Simulation summary

When Hf on Al's site next to Hf on Al's site in α-Al2O3 in R-3c (charge -1, spin 1/2, about Ci symmetry, nucleus: Al with 6 O at 1.83 to 1.99 Å, 3.23 Å from the atom with the most spin, mean of 2 alike) is calculated with r2SCAN on HSE06 geometries, the ²⁷Al CQ is -4.00 MHz and the atomic spin population (Voronoi partitioning) is 0.006 electrons.
We ran r2SCAN molecular dynamics on one impact of a neutral 50 eV Ar atom on (2×1)-reconstructed silicon (100) surface with one bromine atom bonded to each dimer atom (incident at 30° from the normal, on a line that passes 1.73 Å from Br 2.1 Å above the top and 1.54 Å from Si 1.2 Å below the top, slab at 0 K, depths below the host's highest atom, negative above it) (remark: one trajectory, not a mean) and found that its slab KE at t = 27.5 fs is 3.64 eV, its slab KE at t = 32.3 fs is 5.41 eV, its slab KE at t = 53.1 fs is 16.96 eV, its slab KE at t = 222 fs is 14.38 eV, its slab KE at t = 384 fs is 9.08 eV and its slab KE at t = 555 fs is 6.95 eV.
We ran HSE06 on r2SCAN geometries on an O atom (bonded to 2 In and 2 Ga; 2.39 Å from the defect) at an O vacancy with one H 3.5 Å away (charge -1; as H on metal; the missing O was bonded to 1 In and 2 Ga; the metals nearest to the vacant site are In at 1.5 Å, Ga at 1.7 Å, In at 2.6 Å, Ga at 2.9 Å and Ga at 3.2 Å) in amorphous indium gallium zinc oxide with an atomic ratio of In:Ga:Zn = 1:2:1 (remark: such values missed their lab check; a learned potential made the glass; metals trap two of the electrons, and in HSE06 such forms are almost never as stable as charge +1) and found that its oxygen-17 quadrupolar coupling C_Q is 3.00 MHz.
When the fourth transition state in the aqueous cleavage of the Si-N bond of SiF3-N(SiH3)2 (a cluster model of silicon nitride) by F⁻ (6 further explicit waters, etchant at 1 mol/L, associative path; at this point: Si-N breaks) is calculated with B3LYP-D4/C-PCM, the Si–N(leaving group) distance is 2.706 Å and the imaginary frequency magnitude is 72 cm-1.
When Al(C2H5)3I adsorbed on Al/Cu-terminated θ-CuAl2(101) is calculated with rev-vdW-DF2 (remark: this method missed its lab check), the formation energy relative to Al(s), CH4(g), HI(g) and H2(g) is 1.91 eV.
When the reaction Ir(MeCp)(chd)* → Ir(chd)* + (MeCp)* on Ir(111) precovered with 7.4 O per nm² (1.61 nm² cell, chd: 1,3-cyclohexadiene) is calculated with r2SCAN+rVV10//rev-vdW-DF2 (remark: the same calculation in rev-vdW-DF2 missed its lab check on clean surfaces' barriers; the path may rise further; any barrier to entering the layer is left out; only an estimate, as no saddle converged), the transition-state energy referenced to the vapour-phase reactant is -0.39 eV.
We ran r2SCAN+rVV10//rev-vdW-DF2 on the reaction Ni(EtCp)2* → Ni(cyclo[C(CHCH3)CHCHCHCH])(EtCp)* + H* on Ni/Si-terminated NiSi(111) precovered with 5.2 Cl per nm² (surface cell area 1.54 nm²) (remark: the same calculation in rev-vdW-DF2 missed its lab check on clean surfaces' barriers; the layer rearranges into a higher form than its reference, and a lower one may exist; the search may have missed a lower arrangement of the layer) and found that its intrinsic activation energy of the surface step, from the adsorbed reactant is 0.85 eV and its coverage-induced shift of the transition-state energy from its clean-surface value, both relative to the gas phase is 0.71 eV.
We ran r2SCAN on r2SCAN+rVV10 geometries on intact adsorbed pyridine on hydroxylated (-111) facet of m-HfO2 bearing 2.3 terminal and 2.3 bridging OH groups plus 2.3 adsorbed H2O per nm² (coverage = 0.76/nm2) and found that its vacuum level with the adsorbate relative to that of the adsorbate-free surface is -0.85 eV.
We ran r2SCAN+rVV10 on wurtzite ZnO with Co on 16.7% of the cation sites (stress-free, one quasi-random Zn40Co8O48 cell, uniform polarization reversal through the layered hexagonal structure) (remark: an electronic state is unsure) and found that its transition-state cell volume normalised by the number of cation sites is 22.38 Å3 and its c/a ratio at the saddle point is 1.297.
We ran LAK on r2SCAN geometries on an In atom (bonded to 6 O; 3.80 Å from the defect) at interstitial H (charge -1; as a hydroxyl; nearest metals Zn at 2.4 Å, Zn at 2.4 Å, Zn at 2.5 Å, In at 2.5 Å and In at 3.1 Å) in amorphous oxide of In and Zn in the atomic ratio 5:1 (remark: such values missed their lab check, which had only other elements; a learned potential made the glass; metals trap two of the electrons, and in HSE06 such forms are almost never as stable as charge +1; includes a lasting rearrangement of the glass) and found that its ¹¹⁵In nuclear quadrupole coupling constant (C_Q) is -130 MHz.
When one impact of a neutral 50 eV Ar atom on pristine molybdenum (110) surface (θi = 75° from the normal, impact parameters b1 = 1.83 Å and b2 = 1.43 Å (both top-layer Mo), Ts = 0 K) is calculated with r2SCAN molecular dynamics (remark: the error in the total energy is over a tenth of the energy lost; one trajectory, not a mean), the exit energy of the reflected Ar is 48.46 eV and the retained energy fraction of reflected Ar is 96.9 %.
We ran DD-PBE0 on HSE06 geometries on a Zn–Zn defect pair (ZnAl–ZnAl) in wurtzite aluminum nitride (charge 0, spin 1, about Cs symmetry, nucleus: Zn with 4 N at 1.94 to 2.30 Å, part of the defect, 1.98 Å from the atom with the most spin) (remark: sensitive to the k-mesh) and found that its zinc-67 nuclear quadrupole coupling constant (NQCC) is 59.4 MHz and its atomic spin population (Voronoi partitioning) is 0.049 electrons.
We ran HISS on F on O's site in rutile TiO2 in P42/mnm (net spin 0 μB at charge +1 and 1 μB at charge 0) (remark: depends on the cell's size; from an extrapolated curve; such values missed their lab check) and found that its reorganization energy in charge state 0, from the optimized geometry of charge state +1 is 1.27 eV and its HR factor, q = 0, starting at the q = +1 geometry is 24.
When a vacancy on the Cd sublattice (VCd) in zinc-blende cadmium telluride in F-43m, No. 216 (spin state with total moment 0 μB for defect charge 0 and 1 μB for defect charge -1) is calculated with HSE06 (remark: one charge is never the lowest (negative U); one vibration describes it poorly; from an extrapolated curve; such barriers missed their lab check, and real ones can be far lower), the Marcus barrier for electron capture in charge state 0 is 0.02 eV, the classical barrier for hole capture at charge state -1 (configuration-coordinate diagram) is 0.24 eV and the nonradiative hole capture barrier in the Marcus approximation, charge state -1 before capture is 0.06 eV.
We ran r2SCAN+rVV10 on the etch step (*Ge)2Ge(OH)2 + H2O(g) → (*Ge)Ge(OH)3 + *GeH (H2O breaking the Ge-Ge back bond; once the site has reacted with 1 H2O) on Ge(100)-(2×1), with one H on each dimer atom (1.28 nm² cell) and found that its Ge-O distance at the transition state (a bond that the reaction forms) is 1.89 Å, its Ge-H distance at the transition state (a bond that the reaction forms) is 1.80 Å, its scissile O–H bond length in the transition structure is 1.21 Å, its TS bond distance of the Ge–Ge bond cleaved in the reaction is 3.85 Å and its lower bound for the imaginary wavenumber at the transition state is 676 cm-1.
We ran RPBE at r2SCAN's lattice on a S–P defect pair (SN–PN) in wurtzite gallium nitride (charge +1, C1 symmetry, local vibrational mode: the highest of 3, in a phonon gap) (remark: its lab check passed, but had no case like this) and found that its harmonic wavenumber is 492 cm-1.